DFT results

| Crystal | Case | Theory | Remark | Product-state bond length of the newly formed Si–O bond [angstrom] |
|---|---|---|---|---|
| a-SiO$_2$ surface, OH coverage 4.1 nm⁻² | reaction O-H* + (O)2SiCl2* → (O)3SiCl* + HCl (later ligand exchange; following O-H* + SiCl4 → O-SiCl3* + HCl and then O-H* + O-SiCl3* → (O)2SiCl2* + HCl; the grafted Si is bonded to two O of the surface), surface supercell of 1.45 nm² | r2SCAN+rVV10 | may be largely strain; one patch of a glass that a learned potential made | 1.64 |